Calculated properties

Task: estimate the r2SCAN meta-GGA result for PrRhIn (#189).
Answer: E_f -0.77 eV per atom